First-principles data

ferroelectric orthorhombic (Pca2_1) Hf₀.₅Zr₀.₅O₂(111) sandwiched between short-circuited Ir(111) electrodes, 6 cation planes thick, ordered alloy, fcc Ir strained to fit the film, abrupt single-domain model, polarization counted from cubic fluorite, with 1/2 N added for each outermost cation at its top interface, polarized toward the top interface | PBEsol with a finer k-mesh on r²SCAN+rVV10 geometries (remark: not checked against measurements; includes any change in the interface's reconstruction) | energy relative to the stoichiometric interface (N₂ reference at 0 K, uncorrected): 0.11 eV per N added